First-principles data

With HSE06 on r²SCAN geometries, we obtain for an O atom (neighbours Ga at 1.90 Å (which has 4 O), In at 2.11 Å (4 O), In at 2.17 Å (5 O); 2.44 Å from the defect) at an O vacancy (charge +1; the missing O was bonded to 3 In and 1 Zn; nearest metals In at 2.1 Å, Zn at 2.2 Å, In at 2.3 Å, In at 2.5 Å and Ga at 3.3 Å) in amorphous phase of In-Ga-Zn-O with 2:1:1 cation stoichiometry (remark: a learned potential made the glass; it may ionize in a larger cell; this form is never the stable one in HSE06) an integrated s spin density within the atom's PAW sphere of 0.012 electrons and a p-orbital spin population in the atom's PAW sphere of 0.020 electrons.
Calculations on the reaction O-H* + MoCl5 → O-MoCl4* + HCl at a full inhibitor layer of (dimethylamino)trimethylsilane (bound by SiMe3(NMe2) + H* → SiC3H9* + C2H7N; 2.5 per nm²) on a-Si$_{2}$N$_{2}$O with NH$_{2}$, OH and NH surface densities of 1.7, 3.4 and 3.4 nm⁻² (1.18 nm² supercell, gas pressure 10 Pa) with transition-state theory on rev-vdW-DF2//r²SCAN+rVV10 (remark: not checked against measurements; its edge-sharing tetrahedra may be unusually reactive; one patch of a glass that a learned potential made; the slab has a lower form; with estimated vibrations) yield a log10 k$_{fwd}$ (k$_{fwd}$ in s⁻¹, adsorbed reactant) at 400 °C of -6.4.
With r²SCAN+rVV10, we obtain for the head-to-tail 90° domain wall on the (101) plane in Pca21 Zr$_{0.75}$Hf$_{0.25}$O$_{2}$ (a twin that exchanges a and c, by the operation (c,-b,a), cations ordered with one Hf in each 12-atom cell) (remark: not checked against measurements) a calculated E$_{g}$ (of a single domain, on the supercell's k-mesh) of 4.46 eV, a calculated E$_{g}$ (with the walls, on the supercell's k-mesh) of 4.09 eV, a valence band maximum relative to that of a single domain of 0.28 eV, a conduction band minimum relative to that of a single domain of -0.10 eV and a size of the potential step across the wall of 0.16 eV.
Calculations on wz-GaN:Mg,Mo with 12.5% Mg and 4.17% Mo as percentages of all cation sites (fully relaxed, single Ga$_{40}$Mg$_{6}$Mo$_{2}$N$_{48}$ SQS) with DFT (r2SCAN) (remark: not checked against measurements) yield a cell parameter a of 3.221 angstrom and a cell parameter c of 5.201 angstrom.
Calculations on the gas-phase ion-pair dissociation e⁻ + ZrOF$_{2}$ → ZrOF⁺ + F⁻ + e⁻ with B2GP-PLYP-D3(BJ)//ωB97X-D3(BJ) (remark: not checked against measurements) yield a minimum energy thermochemically required for the reaction at 0 K of 10.27 eV.
With r²SCAN ΔSCF on r²SCAN+rVV10 geometries, we obtain for a Hf atom (bonded to 4 N, and to 2 F of the surface) of intact adsorbed Hf(NMe2)4 on fluorinated monoclinic HfO2(-111), with 18.3 F per nm² (coverage 0.76 per nm²) (remark: its lab check passed, but had no case like this; the surface is metastable, as it has a lower form; a bond of the surface opens; less sure for a transition metal in a compound) a Hf 4f7/2 chemical shift referenced to the substrate's own Hf 4f7/2 line of -0.71 eV, an initial-state Hf 4f7/2 chemical shift referenced to the substrate signal of -0.74 eV and a final-state (screening) contribution to the Hf 4f7/2 binding energy shift from the substrate line of 0.03 eV.
With RPBE, we obtain for S at the coincidence interface of Rh(111) with N-terminated WC-type TaN(0001) (one solute atom per 1.00 nm², matched at 16:13 surface cells, rotated by 13.9°, TaN strained by 1.5% and 1.5%) (remark: the same calculation in r2SCAN missed its lab check; an idealized interface, with no sites tried inside the TaN; the fracture surfaces are metastable) an effect of solute on work of separation, per solute atom, Rice-Wang (positive = cohesion-enhancing, negative = embrittling), Rh-side fracture surface carrying the solute of -1.97 eV.
With LAK ΔSCF on r²SCAN geometries, we obtain for the metal atom (of those within 4 Å) whose 1s level changes most at interstitial H (charge +1) in a-InGaZnO$_{4}$ model prepared by cooling at 270 K/ps (remark: not checked against measurements; a learned potential made the glass; without the cell's charged background, about 0.2 eV higher per unit of positive charge; some sites include a lasting rearrangement of the glass) a Ga 2p ⟨ΔE$_{b}$⟩ over 12 Ga sites (zero at the mean Ga binding energy of the film without defects) of 0.34 eV, a lowest shift in Ga 2p core-electron binding energy (ΔCEBE) among 12 gallium sites, measured from the gallium mean in the defect-free film of -0.08 eV, a ΔBE(Ga 2p) relative to the Ga mean in the defect-free film (max of 12 Ga sites) of 0.66 eV, a mean Ga 2p binding energy of the 9 sites bound to 4 O minus that of all Ga atoms in the defect-free film of 0.37 eV, a mean Ga 2p binding energy of the 3 sites bound to 5 O minus that of all Ga atoms in the defect-free film of 0.25 eV and an In 3d ⟨ΔE$_{b}$⟩ over 8 In sites (zero at the mean In binding energy of the film without defects) of 0.26 eV.
Calculations on the coincidence interface of Si-terminated NiSi2(111) with Ti-terminated TiN(111) (coincidence-site match of 7:12 surface cells, θ = 10.9°, TiN strain -2.8%, -2.8%) with r²SCAN+rVV10 (remark: the same calculation in r2SCAN missed its lab check; an idealized interface) yield a work of adhesion, W$_{ad}$ of 3.93 J/m² and a work of separation W$_{sep}$ without interfacial atom transfer of 3.93 J/m².
With RPBE//rev-vdW-DF2, we obtain for the elementary step WO$_{2}$Br$_{2}$* + * → WOBr$_{2}$* + O* on W(110) (remark: this method puts whole depositions too far uphill; a bond is so stretched that an adsorbate may be little more than its pieces) a reaction energy at infinite separation of the adsorbed species of -0.02 eV.
Calculations on Ruddlesden-Popper Ba3Zr2O7 ((001) film at 0% biaxial strain, space group Cmcm) with DFT (LDA) (remark: not checked against measurements; functionals give different space groups) yield a strain energy relative to the unstrained cell of 0.4 meV per formula unit and an in-plane stress (σ$_{xx}$ + σ$_{yy}$)/2 (tensile positive) of 0.0 GPa.
Calculations on gaseous AlCl2(OCH2CF3) (name: dichloro(2,2,2-trifluoroethoxo)aluminium) with r²SCAN-D4//ωB97X-D3(BJ) (remark: not checked against measurements) yield an ionization energy without geometry relaxation of 10.39 eV, an adiabatic ionization energy of 10.12 eV, an EA (adiabatic) of 1.28 eV and a negative-ion vertical detachment energy of 2.98 eV.
With r²SCAN-D4//ωB97X-D3(BJ), we obtain for the gas-phase protolysis Rh(C2H4)2Cp + HCl → Rh(C2H4)2Cl + CpH (remark: the same calculation in ωB97M-V missed its lab check on activation energies; the saddle lies below the separated products; a lower saddle may exist) an activation enthalpy at 298 K relative to the separated reactants on the singlet surface of 78.4 kJ/mol.
With a mean-field microkinetic model on rev-vdW-DF2 (worse than guessing on published processes), we obtain for thermal ALD of molybdenum films on Mo(110) from MoF$_{5}$, with N$_{2}$H$_{4}$ as the second reactant (doses: 10 Pa for 2 s then 100 Pa for 10 s, with 5 s purges) (remark: this model missed its lab check; saturation is unsure, as dense layers rebuild the surface; no growth of Mo, with solid MoN favoured; that may be false, as this functional puts deposition too far uphill; not yet steady; the outcome rests on a by-product's vapour pressure, which is very unsure) a net growth per cycle (GPC) of Mo at 100 °C of 0.00 atoms/nm².
With r²SCAN+rVV10, we obtain for GaN:Zn,O (rock salt, Zn cation fraction 8.33%, O anion fraction 8.33%) (fully relaxed, single Ga$_{44}$Zn$_{4}$N$_{44}$O$_{4}$ SQS) an effective coordination number of O of 5.9 and an average bond length l$_{av}$ of O of 2.170 angstrom.
Calculations on vacancy-assisted platinum migration in titanium disilicide [Fddd] (Si-site substitutional–vacancy pair, vacancy also on the Si site, a shortest and c longest axis) with RPBE on r²SCAN geometries (remark: the same calculation in r2SCAN missed its lab check; an upper bound) yield an activation energy for diffusion with a frozen-in vacancy concentration of 0.24 eV.